| Formula | Symmetry | System | Functional | Remark | Result |
|---|---|---|---|---|---|
| AgCdVF6 | P-31c | - | r²SCAN | - | maximum atom-resolved spin moment 1.850 μ_B |
| Hg₅ZnSSe₅ | Pm, monoclinic | - | PET-OMat-S (machine-learned potential) | - | E_form -0.26 eV per atom |
| MoSe₂ (molybdenum diselenide) | - | freestanding sheet | GGA-PBEsol | - | in-plane ⟨Y_2D⟩ 114.3 N/m |
| Ga₃PAsSb | P3m1, trigonal | - | PET-OMat-S (machine-learned potential) | without LO-TO splitting | top zone-centre optical mode 327 cm-1 |